{"formula": "Zr3Sc2GeS10", "sg": "C2/m", "xc": "DFT (r2SCAN)", "calculated density [g/cm3]": 3.39, "E_compound − E_competing phases [meV atom⁻¹]": 38, "E_coh [eV/atom]": 5.35}
{"formula": "In2PbSrGe8N14", "sg": "P1", "xc": "DFT (r2SCAN)", "formation enthalpy [eV/atom]": -0.20}
{"formula": "scheelite-type barium tungsten oxide", "sg": "I41/a", "xc": "hybrid DFT (HSE06)", "theoretical E_g [eV]": 6.32}
{"formula": "Zr6O11 (012) surface", "sg": "Pmm2", "xc": "DFT (r2SCAN)", "surface energy per unit area [J/m²]": 1.32}